DFT results

We ran BLYP on CdBa4O5 (I4/m) (remark: doubtful: it includes the strain energy of another functional's geometry) and found that its formation energy is -2.31 eV/atom.